Simulation summary

BaFeSi4O10 in P4/ncc by r2SCAN0 => calculated minimum direct band gap 5.32 eV